Calculated properties

BaBr₆Th [Pmma] was studied in r2SCAN+rVV10, where its Pugh's ratio B/G equals 2.57, its speed of sound (longitudinal) equals 2.83 km/s, its S-wave velocity V_S equals 1.43 km/s, its Debye-averaged speed of sound equals 1.61 km/s, its Debye temperature equals 152 K and its minimum lattice thermal conductivity equals 0.32 W/m·K.